Simulation summary

Q: What does r2SCAN give for Ag2In6Sn (C2/m)?
A: The colour CIELAB (L*) is 91, the colour CIELAB (a*) is 1, the colour CIELAB (b*) is 1 and the colour CIELAB (C*) is 1.

Q: What does r2SCAN give for ScPd5Zn4 (P4/mmm)?
A: The colour CIELAB (L*) is 78, the colour CIELAB (a*) is 4, the colour CIELAB (b*) is 8 and the colour CIELAB (C*) is 9.

Task: estimate the r2SCAN result for CaAuIn (P63/mmc).
Answer: colour CIELAB (L*) 81, colour CIELAB (a*) -2, colour CIELAB (b*) 2 and colour CIELAB (C*) 3

Task: estimate the r2SCAN result for Ca6Bi2ON (Fm-3m).
Answer: colour CIELAB (L*) 55, colour CIELAB (a*) -3, colour CIELAB (b*) -14 and colour CIELAB (C*) 15

Q: What does r2SCAN give for TiTaCrMn (F-43m)?
A: The colour CIELAB (L*) is 78, the colour CIELAB (a*) is -2, the colour CIELAB (b*) is -2 and the colour CIELAB (C*) is 3.

Q: What does r2SCAN give for HfZrPdAu (P4mm)?
A: The colour CIELAB (L*) is 74, the colour CIELAB (a*) is -2, the colour CIELAB (b*) is -4 and the colour CIELAB (C*) is 4.

Task: estimate the r2SCAN result for Mg2Ga5Al2 (P-1).
Answer: colour CIELAB (L*) 90, colour CIELAB (a*) 3, colour CIELAB (b*) -2 and colour CIELAB (C*) 4

Q: What does r2SCAN give for PdRh3Te6 (R3)?
A: The colour CIELAB (L*) is 77, the colour CIELAB (a*) is -1, the colour CIELAB (b*) is -2 and the colour CIELAB (C*) is 2.

Task: estimate the r2SCAN result for SrZn2In5 (Immm).
Answer: colour CIELAB (L*) 90, colour CIELAB (a*) 0.00, colour CIELAB (b*) 1 and colour CIELAB (C*) 1

Task: estimate the r2SCAN result for Y3Zn4Ga2 (C2/m).
Answer: colour CIELAB (L*) 73, colour CIELAB (a*) 8, colour CIELAB (b*) 11 and colour CIELAB (C*) 13

Q: What does r2SCAN give for TiVMn (Imma)?
A: The colour CIELAB (L*) is 81, the colour CIELAB (a*) is 1, the colour CIELAB (b*) is 6 and the colour CIELAB (C*) is 6.

Q: What does r2SCAN+rVV10 give for Ba2InBi4 (I4/mmm)?
A: The colour CIELAB (L*) is 85, the colour CIELAB (a*) is 3, the colour CIELAB (b*) is 4 and the colour CIELAB (C*) is 5.

Task: estimate the r2SCAN result for BaZnP2 (I4/mmm).
Answer: colour CIELAB (L*) 53, colour CIELAB (a*) 5, colour CIELAB (b*) -10 and colour CIELAB (C*) 12

Task: estimate the r2SCAN result for CuSc6S5 (C2/m).
Answer: colour CIELAB (L*) 77, colour CIELAB (a*) 2, colour CIELAB (b*) 21 and colour CIELAB (C*) 21

Q: What does r2SCAN give for Ba3Pb5 (Cmcm)?
A: The colour CIELAB (L*) is 79, the colour CIELAB (a*) is 0.00, the colour CIELAB (b*) is 1 and the colour CIELAB (C*) is 1.

Q: What does r2SCAN give for Hf3Zr3CoAs2 (P-62m)?
A: The colour CIELAB (L*) is 77, the colour CIELAB (a*) is 0.00, the colour CIELAB (b*) is 2 and the colour CIELAB (C*) is 2.